Calculated properties

formula	space group	method	cell volume per atom [Å³/atom]
monoclinic ZrPtS₄	C2/m	PET-OMAD-S+D3(BJ) (machine-learned potential)	18.6